Calculated properties

1. bare GaSb(110), surface Sb atom (bonded to 3 Ga; level with the surface's top heavy atom; one of 6 alike): r2SCAN+rVV10 shortest bond length Sb-Ga 2.63 Å, longest bond length Sb-Ga 2.67 Å